Simulation summary

crystal  case  functional  remark  quadrupole coupling C_Q of ¹⁷O [MHz]
amorphous form of InGaZnO4  O atom (bonded to 1 In, 2 Ga and 1 Zn; to 1 In and 2 Ga without the defect; 3.45 Å from the defect) at an O vacancy (charge +2; the missing O was bonded to 2 In and 2 Zn; nearest metals Zn at 2.1 Å, In at 2.3 Å, In at 2.4 Å, Zn at 2.6 Å and Ga at 3.2 Å)  LAK on r²SCAN geometries  such values missed their lab check; a learned potential made the glass  -2.99